formula & system & theory & remark & result \\
\hline
the reaction CH3CHC* → CH2CHC* + H* on Al-terminated D023-ZrAl3(110) & - & harmonic transition-state theory on rev-vdW-DF2 & this method missed its lab check on barriers & log10 of the forward rate constant in s⁻¹ (200 °C) 1.7; log10 of the forward rate constant in s⁻¹ (300 °C) 3.6; log10 of the forward rate constant in s⁻¹ (400 °C) 5.0; log10 of the backward rate constant in s⁻¹ (300 °C, per site at unit coverages) 4.0 \\
reaction Cu(hfac)(cod)* → Cu(cyclo[CCH2CH2CHCHCH2CH2CH])(hfac)* + H* on Al-terminated θ-CuAl2(001) precovered with 1.6 hfac per nm² & 1.83 nm² cell, cod: 1,5-cyclooctadiene, hfac: hexafluoroacetylacetonate & harmonic transition-state theory on optB88-vdW//rev-vdW-DF2 & the same calculation in rev-vdW-DF2 missed its lab check on clean surfaces' barriers; the surface itself rearranges; the layer rearranges into a higher form than its reference, and a lower one may exist; an adsorbed state may be short-lived; it may split as it lands; the barrier may be far too high, as the path may not begin at the reactant's lowest pose; may be too fast, as any rise to the separated fragments isn't counted & log10 of the forward rate constant in s⁻¹ (200 °C) -3.0; log10 of the forward rate constant in s⁻¹ (300 °C) -0.3; log10 of the forward rate constant in s⁻¹ (400 °C) 1.6 \\
surface step Si2H6* + Cl* → SiH3SiH2* + HCl* on the Si-terminated (112) surface of tetragonal MoSi2 with 4.8 pre-adsorbed Cl per nm² & 1.24 nm² cell & harmonic transition-state theory on RPBE//rev-vdW-DF2 & the surface itself rearranges; the layer rearranges into a higher form than its reference, and a lower one may exist & log10 of the forward rate constant in s⁻¹ (200 °C, per site at unit coverages) -1.6; log10 of the forward rate constant in s⁻¹ (300 °C, per site at unit coverages) 0.9; log10 of the forward rate constant in s⁻¹ (400 °C, per site at unit coverages) 2.7; log10 of the backward rate constant in s⁻¹ (300 °C, per site at unit coverages) 6.4 \\
the reaction Al(CH3CH(CH2)CH3)3* → Al(CH3CH(CH2)CH3)2* + CH3CH(CH2)CH3* on Al/Ni-terminated NiAl(110) precovered with 1.8 CH3CH(CH2)CH3 per nm² & 1.64 nm² cell & harmonic transition-state theory on rev-vdW-DF2 & this method missed its lab check on clean surfaces' barriers; an adsorbed state may be short-lived; may be too fast, as any rise to the separated fragments isn't counted & log10 of the forward rate constant in s⁻¹ (200 °C) 10.9; log10 of the forward rate constant in s⁻¹ (300 °C) 11.2; log10 of the forward rate constant in s⁻¹ (400 °C) 11.4 \\
SiH(CH3)3* → Si(CH3)3* + H* on Ir(111) at an hfac precoverage of 1.9 nm⁻² & 1.61 nm² cell, hfac: hexafluoroacetylacetonate & harmonic transition-state theory on optB88-vdW//rev-vdW-DF2 & the same calculation in rev-vdW-DF2 missed its lab check on clean surfaces' barriers; may be too fast, as any rise to the separated fragments isn't counted & log10 of the forward rate constant in s⁻¹ (200 °C) 11.6; log10 of the forward rate constant in s⁻¹ (300 °C) 11.7; log10 of the forward rate constant in s⁻¹ (400 °C) 11.7 \\
the reaction Ti(N(CH3)2)CpN* → Ti(N(CH3)2)(Cp)* + N* on N/Ti-terminated TiN(100) & - & harmonic transition-state theory on rev-vdW-DF2 & this method missed its lab check on barriers & log10 of the forward rate constant in s⁻¹ (200 °C) -15.2; log10 of the forward rate constant in s⁻¹ (300 °C) -10.1; log10 of the forward rate constant in s⁻¹ (400 °C) -6.6; log10 of the backward rate constant in s⁻¹ (300 °C, per site at unit coverages) 10.9 \\
splitting of surface-bound Ti(CH3)Cl3 into surface-bound Ti(CH2)Cl3 and one hydrogen adatom on the silicon/titanium-terminated (131) face of C54 TiSi2 (a-axis shortest, c-axis longest) & - & harmonic transition-state theory on r²SCAN+rVV10//rev-vdW-DF2 & the same calculation in rev-vdW-DF2 missed its lab check on barriers; a lower path, on which other bonds change too, may exist; it probably has a faster way to split & log10 of the forward rate constant in s⁻¹ (200 °C) 0.3; log10 of the forward rate constant in s⁻¹ (300 °C) 2.6; log10 of the forward rate constant in s⁻¹ (400 °C) 4.2; log10 of the backward rate constant in s⁻¹ (300 °C, per site at unit coverages) -1.5; log10 of the reaction probability per collision from the gas (300 °C) 0.0 \\
SiH2I2* → SiHI2* + H* step on Co/Si-terminated CoSi(100) carrying 2.6 preadsorbed acetylacetonate (acac) ligands per nm² & 1.56 nm² cell, acac: acetylacetonate & harmonic transition-state theory on rev-vdW-DF2 & this method missed its lab check on clean surfaces' barriers; it may split as it lands & log10 of the forward rate constant in s⁻¹ (200 °C) 11.7; log10 of the forward rate constant in s⁻¹ (300 °C) 12.0; log10 of the forward rate constant in s⁻¹ (400 °C) 12.2 \\
AlH(CH2CHCH2)(ads) → Al(CH2CHCH2)(ads) + H(ads) on Al-terminated Ni2Al3(10-11) & - & harmonic transition-state theory on RPBE//rev-vdW-DF2 & - & log10 of the forward rate constant in s⁻¹ (200 °C) 10.1; log10 of the forward rate constant in s⁻¹ (300 °C) 10.6; log10 of the forward rate constant in s⁻¹ (400 °C) 11.1; log10 of the backward rate constant in s⁻¹ (300 °C, per site at unit coverages) 10.8 \\
*MoO2Cl2 → *MoO2Cl + *Cl on CO*-precovered Mo(110), 7.1 CO* nm⁻² & 1.12 nm² cell & harmonic transition-state theory on r²SCAN+rVV10//rev-vdW-DF2 & the same calculation in rev-vdW-DF2 missed its lab check on clean surfaces' barriers; it may split as it lands; may be too fast, as any rise to the separated fragments isn't counted & log10 of the forward rate constant in s⁻¹ (200 °C) 11.4; log10 of the forward rate constant in s⁻¹ (300 °C) 11.7; log10 of the forward rate constant in s⁻¹ (400 °C) 11.8 \\
dissociation Ni(CH2CHCH2)2* → Ni(CH2CHCH2)(CH2CCH2)* + H* on the Ni-terminated δ-Ni2Si(100) surface (axis setting b < a < c) precovered with 22.9 Ni atoms per nm² & 1.05 nm² cell & harmonic transition-state theory on optB88-vdW//rev-vdW-DF2 & the same calculation in rev-vdW-DF2 missed its lab check on clean surfaces' barriers; close to its periodic image, so may depend on the cell's size; an adsorbed state may be short-lived; the program warned about an electronic state; only an estimate, as no saddle converged; may be too fast, as any rise to the separated fragments isn't counted & log10 of the forward rate constant in s⁻¹ (200 °C) 3.0; log10 of the forward rate constant in s⁻¹ (300 °C) 4.7; log10 of the forward rate constant in s⁻¹ (400 °C) 5.9 \\
the reaction Al(CH3)3* → Al(CH3)2* + CH3* on Rh(111) precovered with 1.3 hfac per nm² & 1.57 nm² cell, hfac: hexafluoroacetylacetonate & harmonic transition-state theory on rev-vdW-DF2 & this method missed its lab check on clean surfaces' barriers; an adsorbed state may be short-lived; may be too fast, as any rise to the separated fragments isn't counted & log10 of the forward rate constant in s⁻¹ (200 °C) 11.2; log10 of the forward rate constant in s⁻¹ (300 °C) 11.5; log10 of the forward rate constant in s⁻¹ (400 °C) 11.7 \\
the reaction cyclo[CCHCHCHCH]* → cyclo[CCCHCHCH]* + H* on Hf/N-terminated HfN(100) & - & harmonic transition-state theory on r²SCAN+rVV10//rev-vdW-DF2 & the same calculation in rev-vdW-DF2 missed its lab check on barriers & log10 of the forward rate constant in s⁻¹ (200 °C) -3.9; log10 of the forward rate constant in s⁻¹ (300 °C) -1.0; log10 of the forward rate constant in s⁻¹ (400 °C) 1.0; log10 of the backward rate constant in s⁻¹ (300 °C, per site at unit coverages) 2.3 \\
NH2N(ads) → NH2(ads) + N(ads) on the Pt(111) surface & - & harmonic transition-state theory on optB88-vdW//rev-vdW-DF2 & the same calculation in rev-vdW-DF2 missed its lab check on barriers & log10 of the forward rate constant in s⁻¹ (200 °C) 2.7; log10 of the forward rate constant in s⁻¹ (300 °C) 4.5; log10 of the forward rate constant in s⁻¹ (400 °C) 5.8; log10 of the backward rate constant in s⁻¹ (300 °C, per site at unit coverages) 0.6 \\
reaction TaCp(NH)* → TaCpN* + H* on N-terminated ε-TaN(10-11) & - & harmonic transition-state theory on rev-vdW-DF2 & this method missed its lab check on barriers; the barrier may be too low, as DFT didn't follow the whole path & log10 of the forward rate constant in s⁻¹ (200 °C) 6.7; log10 of the forward rate constant in s⁻¹ (300 °C) 7.8; log10 of the forward rate constant in s⁻¹ (400 °C) 8.6; log10 of the backward rate constant in s⁻¹ (300 °C, per site at unit coverages) 0.9 \\
HCHO* → HCO* + H* on Ru(0001) precovered with 11.8 O/nm² & 1.02 nm² cell & harmonic transition-state theory on RPBE//rev-vdW-DF2 & the barrier may be too high, as the path starts above the reactants' lowest state; the reactant is unbound in this method, so this means little & log10 of the forward rate constant in s⁻¹ (200 °C) 8.1; log10 of the forward rate constant in s⁻¹ (300 °C) 9.1; log10 of the forward rate constant in s⁻¹ (400 °C) 9.8 \\
reaction SiH3Cl* → SiH3* + Cl* on Si-terminated PtSi(011) (axes b < a < c) precovered with 3.8 CH2CHCH2 per nm² & 1.58 nm² cell & harmonic transition-state theory on r²SCAN+rVV10//rev-vdW-DF2 & the same calculation in rev-vdW-DF2 missed its lab check on clean surfaces' barriers; the barrier may be too high, as the path starts above the reactants' lowest state & log10 of the forward rate constant in s⁻¹ (200 °C) -1.5; log10 of the forward rate constant in s⁻¹ (300 °C) 0.7; log10 of the forward rate constant in s⁻¹ (400 °C) 2.3; log10 of the backward rate constant in s⁻¹ (300 °C, per site at unit coverages) -4.4; log10 of the reaction probability per collision from the gas (300 °C, if the layer doesn't block it) -11.3 \\
reaction Ti(N(CH3)2)2Cl2* + SiH3* → Ti(N(CH3)2)2Cl* + SiH3Cl* on Si/Ti-terminated Ti5Si3(0001) & - & harmonic transition-state theory on r²SCAN+rVV10//rev-vdW-DF2 & the same calculation in rev-vdW-DF2 missed its lab check on barriers; run without spin, with rev-vdW-DF2's change with spin added; the program warned about an electronic state; the barrier may be too low, as DFT didn't follow the whole path; the barrier may be far too high, as the path may not begin at the reactant's lowest pose & log10 of the forward rate constant in s⁻¹ (200 °C, per site at unit coverages) 1.8; log10 of the forward rate constant in s⁻¹ (300 °C, per site at unit coverages) 3.8; log10 of the forward rate constant in s⁻¹ (400 °C, per site at unit coverages) 5.1; log10 of the backward rate constant in s⁻¹ (300 °C, per site at unit coverages) 4.8 \\
the reaction SiH2N(C(CH3)(NCH3))(CH3)* → SiHN(C(CH3)(NCH3))(CH3)* + H* on Ni/Si-terminated NiSi(010) (axes b < a < c) & - & harmonic transition-state theory on rev-vdW-DF2 & this method missed its lab check on barriers; the surface itself rearranges; the saddle is mainly another motion than the bond's breaking & log10 of the forward rate constant in s⁻¹ (200 °C) 12.3; log10 of the forward rate constant in s⁻¹ (300 °C) 12.5; log10 of the forward rate constant in s⁻¹ (400 °C) 12.6; log10 of the backward rate constant in s⁻¹ (300 °C, per site at unit coverages) 9.8 \\
the reaction WO2* → WO* + O* on Si-terminated tetragonal WSi2(112) precovered with 16.9 Si per nm² & 1.24 nm² cell & harmonic transition-state theory on RPBE//rev-vdW-DF2 & the surface itself rearranges; an adsorbed state may be short-lived; the layer has a lower arrangement that the search missed & log10 of the forward rate constant in s⁻¹ (200 °C) 12.8; log10 of the forward rate constant in s⁻¹ (300 °C) 12.8; log10 of the forward rate constant in s⁻¹ (400 °C) 12.8 \\
the reaction SiF4* → SiF3* + F* on Si-terminated Mo3Si(110) precovered with 14.8 F per nm² & 1.35 nm² cell & harmonic transition-state theory on r²SCAN+rVV10//rev-vdW-DF2 & the same calculation in rev-vdW-DF2 missed its lab check on clean surfaces' barriers; the surface itself rearranges; the layer rearranges into a lower form than its reference; the layer has a lower arrangement that the search missed; the barrier may be too high, as the path starts above the reactants' lowest state; counts from the reactant's rearranged layer; the top may be too high, as its layer is in a higher form than the reactant's; may include a further rebuilding of the surface & log10 of the forward rate constant in s⁻¹ (200 °C) -14.8; log10 of the forward rate constant in s⁻¹ (300 °C) -10.4; log10 of the forward rate constant in s⁻¹ (400 °C) -7.2 \\
the reaction SiHI2* → SiI2* + H* on Si-terminated Mo5Si3(110) & - & harmonic transition-state theory on rev-vdW-DF2 & this method missed its lab check on barriers & log10 of the forward rate constant in s⁻¹ (200 °C) 6.6; log10 of the forward rate constant in s⁻¹ (300 °C) 7.8; log10 of the forward rate constant in s⁻¹ (400 °C) 8.6; log10 of the backward rate constant in s⁻¹ (300 °C, per site at unit coverages) 5.9 \\
dissociation of adsorbed AlH(CH3)2Cl into adsorbed AlH(CH3)Cl and CH3 on Al/Cu-terminated η2-CuAl(001) (axis setting b < c < a) & - & harmonic transition-state theory on r²SCAN+rVV10//rev-vdW-DF2 & the same calculation in rev-vdW-DF2 missed its lab check on barriers & log10 of the forward rate constant in s⁻¹ (200 °C) 10.2; log10 of the forward rate constant in s⁻¹ (300 °C) 10.4; log10 of the forward rate constant in s⁻¹ (400 °C) 10.5; log10 of the backward rate constant in s⁻¹ (300 °C, per site at unit coverages) 7.0 \\
reaction Sc(acac)3* → Sc(CH3C(O)CHC(CH2)O)(acac)2* + H* on Al/Sc-terminated Al3Sc(111) precovered with 2.5 CH3CH(CH2)CH3 per nm² & 2.03 nm² cell, acac: acetylacetonate & harmonic transition-state theory on optB88-vdW//rev-vdW-DF2 & the same calculation in rev-vdW-DF2 missed its lab check on clean surfaces' barriers; may be too fast, as any rise to the separated fragments isn't counted & log10 of the forward rate constant in s⁻¹ (200 °C) 3.2; log10 of the forward rate constant in s⁻¹ (300 °C) 4.9; log10 of the forward rate constant in s⁻¹ (400 °C) 6.2; log10 of the reaction probability per collision from the gas (300 °C, if the layer doesn't block it) 0.0 \\